Simulation summary

[HISS] cubic CuRh2O4, neutral Rh monovacancy, cell size N_atoms = 28: net spin magnetic moment per cell = 7 μ_B, largest local spin magnetic moment μ_spin = 0.808 μ_B
[optB86b-vdW] Co2VGe2 (I4/mmm, tetragonal): net spin moment = 0.38 Bohr magnetons per atom